Formula & Space group & Case & Theory & Remark & Isotropic ¹⁷⁷Hf hyperfine coupling a [MHz] & Axial ¹⁷⁷Hf hyperfine coupling b (A∥ = a + 2b) [MHz] \\
\hline
baddeleyite-type hafnium(IV) oxide & - & defect pair of Cu at an interstitial site and N substituting for O, charge +1, spin 1/2, on the O site with 3 Hf at a mean 2.08 Å, about C1 symmetry, nucleus: Hf with 6 O at 2.03 to 2.31 Å and 1 N at 2.09 Å, 3.19 Å from the atom with the most spin & HSE06 & hardly checked against measurements for such a metal; the isotropic part lacks core polarization & -5.23 & 0.32 \\
HfZrO4 & Pc & Mg on Hf's site next to a vacancy of O, polar orthorhombic phase, Hf and Zr in alternate (001) planes, charge +1, spin 1/2, on the O site with 2 Hf and 1 Zr at a mean 2.11 Å, about C1 symmetry, nucleus: Hf with 7 O at 2.03 to 2.28 Å, 3.16 Å from the atom with the most spin & HSE06 & this charge is never the stable one; the isotropic part lacks core polarization & -1.31 & 0.12 \\